{"compound": "monoclinic WCrO6", "space_group": "P21/m", "system": "(001) biaxial strain, ε_∥ = +3%, ε_⊥ = 0", "method": "LDA", "hole mass (harmonic mean over directions) [m_e]": 1.922}
{"compound": "tetragonal Cs2RbTaSe8", "space_group": "I-42m", "method": "LDA", "hole mass (harmonic mean over directions) [m_e]": 1.066, "shear modulus (Hill average) [GPa]": 9.58, "Young's modulus (Hill average) [GPa]": 25.30, "elastic constant C11 [GPa]": 43.03, "elastic constant C12 [GPa]": 19.31}
{"compound": "monoclinic CdMgCl4", "space_group": "C2/m", "method": "PBE", "hole mass (harmonic mean over directions) [m_e]": 1.528}
{"compound": "MgZn3O4", "space_group": "I-42m", "method": "PBE+D4", "hole mass (harmonic mean over directions) [m_e]": 0.613}
{"compound": "rock-salt KBr", "method": "PBE+SOC", "hole mass (harmonic mean over directions) [m_e]": 1.302}
{"compound": "InAlO3", "space_group": "R3c", "method": "PBE", "hole mass (harmonic mean over directions) [m_e]": 2.676}
{"compound": "tetragonal GeSiO4", "space_group": "I-4m2", "system": "in the unit cell of SnSiO4", "method": "PBEsol", "remark": "doubtful", "hole mass (harmonic mean over directions) [m_e]": 3.994}
{"compound": "monoclinic Ga4AlP5", "space_group": "Cm", "system": "(001) biaxial strain, ε_∥ = +2%, ε_⊥ = 0", "method": "PBE", "hole mass (harmonic mean over directions) [m_e]": 0.214, "energy relative to the unstrained cell [meV/atom]": 8.962, "mean in-plane stress, positive in tension [GPa]": 3.432}
{"compound": "rhombohedral CaAl2HfO6", "space_group": "R32", "method": "rSCAN", "hole mass (harmonic mean over directions) [m_e]": 0.961}
{"compound": "CGeSi14", "space_group": "P-42m", "method": "rSCAN", "remark": "doubtful: the gap is so narrow that the bands may be inverted", "hole mass (harmonic mean over directions) [m_e]": 0.223}
{"compound": "tetragonal Hf3ZrO8", "space_group": "P-4m2", "system": "(110) in-plane biaxial strain of +2%", "method": "PBEsol", "remark": "doubtful", "hole mass (harmonic mean over directions) [m_e]": 1.241}
{"compound": "monoclinic LuScTaNbO8", "space_group": "P2", "system": "(010) in-plane biaxial strain of +1.5%", "method": "PBEsol", "remark": "doubtful", "hole mass (harmonic mean over directions) [m_e]": 2.250}
{"compound": "Hf2ZrTiS8", "space_group": "P-42m", "method": "mBJ", "remark": "doubtful", "hole mass (harmonic mean over directions) [m_e]": 0.748}
{"compound": "rhombohedral NaLiNb2O6", "space_group": "R32", "method": "PBE", "hole mass (harmonic mean over directions) [m_e]": 2.460}
{"compound": "orthorhombic SnSi3O8", "space_group": "Cmmm", "method": "LDA", "hole mass (harmonic mean over directions) [m_e]": 1.389}
{"compound": "InGaS3", "space_group": "C2/m", "system": "+1% biaxial strain in the (001) plane", "method": "rev-vdW-DF2", "remark": "doubtful", "hole mass (harmonic mean over directions) [m_e]": 1.089}